Compound & Space group & Functional & Remark & Result \\
\hline
Pr$_3$Rh$_2$Tl$_3$ & P$\bar{6}$2m & r2SCAN+rVV10 & - & interfacial adhesion work W$_{adh}$ with Mg(0001) at the r²SCAN+rVV10 level 1.64 J m-2; W$_{ad}$/W$_{coh}$ with Mg(0001) (r²SCAN+rVV10) 1.16 \\
rocksalt scandium(III) nitride & Fm$\bar{3}$m & r2SCAN meta-GGA & - & energy released on reaction with solid magnesium 0.00 eV per Mg atom; weight gain in the first step of magnesium uptake 0.0 % \\
MoTe$_2$(0001) [P6$_3$/mmc] on a Nb$_2$O$_5$(001) [C2/c] substrate & - & r2SCAN+rVV10 with HSE06 band edges & - & valence band offset ΔE$_v$ (positive if lower in Nb$_2$O$_5$) 3.37 eV; conduction band offset ΔE$_c$ (positive if lower in Nb$_2$O$_5$) 0.469 eV \\
Ca$_3$BN$_3$(110) [P4/mmm] on an InOF(100) [Fddd] substrate & - & r2SCAN+rVV10 & - & work of separation W$_{sep}$ 1.91 J m-2; shortest nearest-neighbour distance across the interface 2.08 Å; interface dipole Δ -2.84 eV \\
Fm-3m KCl(100) on F-43m ErNiSb(100) & - & r2SCAN+rVV10 with HSE06 band edges & 4f levels left out & valence band offset ΔE$_v$ (positive if lower in ErNiSb) -5.78 eV; conduction band offset ΔE$_c$ (positive if lower in ErNiSb) 0.414 eV \\
Pca21 Bi2MoO6(120) on I-42d CuInS2(103) & - & r2SCAN+rVV10 & - & work of separation W$_{sep}$ 0.907 J m-2; shortest nearest-neighbour distance across the interface 2.10 Å; interface dipole Δ -0.955 eV \\
NiSi$_2$(111) [Fm$\bar{3}$m] on a TiS$_2$(0001) [P$\bar{3}$m1] substrate & - & r2SCAN+rVV10 & this method failed a lab check: work of separation & work of separation W$_{sep}$ 0.855 J m-2 \\
tetragonal Cd$_4$Te$_2$SeS & I$\bar{4}$ & r2SCAN meta-GGA & - & mean atomic volume 30.9 Å³/atom \\
TiSi$_2$(111) [Fddd] on an AlN(10$\bar{1}$0) [P6$_3$mc] substrate & - & r2SCAN+rVV10 & this method failed a lab check: work of separation & work of separation W$_{sep}$ 1.81 J m-2 \\
I4/mmm Na2HgO2(001) on Fm-3m Cs2SnCl6(100) & - & r2SCAN+rVV10 with HSE06 band edges & - & valence band offset ΔE$_v$ (positive if lower in Cs$_2$SnCl$_6$) 2.35 eV; conduction band offset ΔE$_c$ (positive if lower in Cs$_2$SnCl$_6$) 1.22 eV \\
4H-SiC channel with an a-Al$_{0.9}$Nb$_{0.1}$O$_{1.6}$ dielectric & - & dielectric-dependent PBE0 & a learned potential made the glass & calculated band-gap energy of the gate insulator 6.92 eV \\
RuTi gate on a-ZrO$_2$ & - & r2SCAN meta-GGA & a learned potential made the glass & work function Φ of the detached electrode 3.76 eV; work of separation W$_{sep}$ without relaxation 3.47 J m-2 \\
Fd-3m LaMg2(110) on Im-3m W(110) & - & r2SCAN+rVV10 & - & work of separation W$_{sep}$ 3.00 J m-2; shortest nearest-neighbour distance across the interface 2.71 Å; work function difference (LaMg$_2$ minus W) -1.35 eV \\
P63/m Sr3GaN3(0001) on Fm-3m ThO2(111) & - & r2SCAN+rVV10 & - & work of separation W$_{sep}$ 1.03 J m-2; shortest nearest-neighbour distance across the interface 2.12 Å; interface dipole Δ -0.752 eV \\
Cc Ga2Se3(010) on I-42d CuGaSe2(110) & - & r2SCAN+rVV10 & - & work of separation W$_{sep}$ 1.08 J m-2; shortest nearest-neighbour distance across the interface 2.41 Å; interface dipole Δ -0.439 eV \\
CaSe(100) [Fm$\bar{3}$m] on a BaB$_2$O$_4$(11$\bar{2}$0) [R3c] substrate & - & r2SCAN+rVV10 & - & work of separation W$_{sep}$ 0.628 J m-2; shortest nearest-neighbour distance across the interface 2.18 Å; interface dipole Δ 1.49 eV \\
Sn(110) [I4$_1$/amd] on ZrS$_3$(001) [P2$_1$/m] & - & r2SCAN+rVV10 with HSE06 band edges & this method failed a lab check: a barrier's change between two metals on one substrate & φ$_{Bn}$ 0.309 eV; φ$_{Bp}$ 1.66 eV \\
ZrB$_{12}$(100) [Fm$\bar{3}$m] on a Ge$_2$Sb$_2$Te$_5$(0001) [P$\bar{3}$m1] substrate & - & r2SCAN+rVV10 & this method failed a lab check: work of separation & work of separation W$_{sep}$ 0.784 J m-2 \\
NbB(010) [Cmcm] on a BiVO$_4$(010) [C2/c] substrate & - & r2SCAN+rVV10 & - & shortest nearest-neighbour distance across the interface 1.97 Å; interface dipole Δ -1.00 eV \\
Ti$_2$AlN(0001) [P6$_3$/mmc] on a ZrO$_2$(111) [Fm$\bar{3}$m] substrate & - & r2SCAN+rVV10 & this method failed a lab check: work of separation & work of separation W$_{sep}$ 2.20 J m-2 \\
PbS(110) [Fm$\bar{3}$m] on a NdPdBi(110) [F$\bar{4}$3m] substrate, fit 2 & - & r2SCAN+rVV10 with HSE06 band edges & 4f levels left out & valence band offset ΔE$_v$ (positive if lower in NdPdBi) -0.931 eV; conduction band offset ΔE$_c$ (positive if lower in NdPdBi) -0.701 eV \\
WN(0001) [P$\bar{6}$m2] on a Cu$_3$PSe$_4$(010) [Pmn2$_1$] substrate & - & r2SCAN+rVV10 & this method failed a lab check: work of separation & work of separation W$_{sep}$ 2.73 J m-2 \\
Fm-3m Co(111) on P63/mmc Hf3Al3C5(0001) & - & r2SCAN+rVV10 & - & work of separation W$_{sep}$ 3.61 J m-2; shortest nearest-neighbour distance across the interface 2.39 Å; work function difference (Co minus Hf$_3$Al$_3$C$_5$) 1.86 eV \\
Pt$_3$Ge(112) [I4/mcm] on a PtSi(101) [Pnma] substrate & - & r2SCAN+rVV10 & - & work of separation W$_{sep}$ 3.09 J m-2; shortest nearest-neighbour distance across the interface 2.31 Å; work function difference (Pt$_3$Ge minus PtSi) 0.0110 eV \\
Hf$_5$Al$_3$N(10$\bar{1}$0) [P6$_3$/mcm] on a LaRh$_2$(100) [Fd$\bar{3}$m] substrate & - & r2SCAN+rVV10 & - & work of separation W$_{sep}$ 3.76 J m-2; shortest nearest-neighbour distance across the interface 2.39 Å; work function difference (Hf$_5$Al$_3$N minus LaRh$_2$) 0.689 eV \\
SnS2 on GaS & - & r2SCAN+rVV10 & - & interlayer binding energy 12.4 meV/Å^2; interface spacing 3.49 Å; interface dipole Δ 0.0154 eV \\
Na(110) [Im$\bar{3}$m] on RbI(100) [Fm$\bar{3}$m], fit 3 & - & r2SCAN+rVV10 with HSE06 band edges & this method failed a lab check: a barrier's change between two metals on one substrate & φ$_{Bn}$ 0.764 eV; φ$_{Bp}$ 3.84 eV \\
R-3m NiBr2(0001) on Fd-3m Si(110), fit 2 & - & r2SCAN+rVV10 & - & work of separation W$_{sep}$ 0.222 J m-2; shortest nearest-neighbour distance across the interface 3.60 Å; interface dipole Δ 0.0263 eV \\
monolayer AlOCl stacked on monolayer BiITe & - & r2SCAN+rVV10 & - & interlayer binding energy 9.86 meV/Å^2; interface spacing 3.61 Å; interface dipole Δ -0.0926 eV \\
Nd$_2$S$_3$(101) [Pnma] on a Ge(110) [Fd$\bar{3}$m] substrate, fit 2 & - & r2SCAN+rVV10 & - & work of separation W$_{sep}$ 0.977 J m-2; shortest nearest-neighbour distance across the interface 2.28 Å; interface dipole Δ -0.998 eV \\
TaAs$_2$(10$\bar{1}$) [C2/m] on Ba$_3$P$_2$O$_8$(01$\bar{1}$5) [R$\bar{3}$m] & - & r2SCAN+rVV10 with HSE06 band edges & this method failed a lab check: a barrier's change between two metals on one substrate & φ$_{Bn}$ 3.96 eV; φ$_{Bp}$ 3.10 eV \\
Pm-3m ScPt(111) on P63/mmc Ti3SiC2(0001) & - & r2SCAN+rVV10 & - & work of separation W$_{sep}$ 3.58 J m-2; shortest nearest-neighbour distance across the interface 2.34 Å; work function difference (ScPt minus Ti$_3$SiC$_2$) -0.646 eV \\